HSE06 on r2SCAN geometries run on amorphous phase of InGaZnO4 (270 K/ps quench), Ga atom (bonded to 5 O at 1.82 to 2.02 Å), pristine, quenched model 7 (remark: such values missed their lab check; a learned potential made the glass) finished: NQCC C_Q for Ga-71 = -11.6 MHz